Calculated properties

According to the study of a defect (r²SCAN, along one configuration coordinate), B on the C site (B_C) in silicon dicarbodiimide [Pn-3m] has a defect electron-phonon coupling strength (Huang-Rhys S) of 5.5 and an acceptor-related photoluminescence bandwidth (room temperature) of 0.72 eV.
At the the study of a defect (r²SCAN+rVV10, along one configuration coordinate) level, Te on the I site (Te_I) in Al16P8I13Br11 [P1] shows a defect electron-phonon coupling strength (Huang-Rhys S) of 9.3 and an acceptor-related photoluminescence bandwidth (room temperature) of 0.33 eV.
At the the study of a defect (r²SCAN+rVV10, along one configuration coordinate) level, P on the S site (P_S) in LiAgSiS3 [P2_1/c] shows a defect electron-phonon coupling strength (Huang-Rhys S) of 6.8.
According to the study of a defect (r²SCAN+rVV10, along one configuration coordinate), P on the Cr site (P_Cr) in chromium(VI) oxide [Ama2] has a defect electron-phonon coupling strength (Huang-Rhys S) of 9.6.
At the the study of a defect (r²SCAN, along one configuration coordinate) level, Li on Mg's site in Mg3BN3 [P4/mmm] shows a defect electron-phonon coupling strength (Huang-Rhys S) of 9.3 and an acceptor-related photoluminescence bandwidth (room temperature) of 0.47 eV.
According to the study of a defect (r²SCAN, along one configuration coordinate), Rb on the Sr site (Rb_Sr) in BaSr3Te2Se2 [R3m] has a defect electron-phonon coupling strength (Huang-Rhys S) of 17.5 and an acceptor-related photoluminescence bandwidth (room temperature) of 0.31 eV.
According to the study of a defect (r²SCAN, along one configuration coordinate), Al on the Ti site (Al_Ti) in Pb2Ti4O9F2 [C2/m] has a defect electron-phonon coupling strength (Huang-Rhys S) of 21.0.
At the the study of a defect (r²SCAN+rVV10, along one configuration coordinate) level, P on the S site (P_S) in KAgTeS3 [P2_1/c] shows a defect electron-phonon coupling strength (Huang-Rhys S) of 17.0.